DFT results

Task: estimate the HSE06 result for θ-aluminum oxide (-1.5% uniaxial strain along [010], other dimensions held).
Answer: calculated lowest direct band-gap energy E_dir 7.052 eV
Experiment gives unstrained Al2O3 (α, R-3c) a band gap of 8.8 eV (direct).

Q: What does PBEsol give for CaHfN2 in I41/amd, #141?
A: The mean atomic volume is 12.6 Å³ per atom.